DFT results

compound	symmetry	case	functional	lowest zone-center optical phonon frequency (negative if imaginary) [cm^-1]
CGe5	No. 4	uniaxial strain ε = +3% along [010]	PET-MAD-S 1.6 (machine-learned potential)	56.60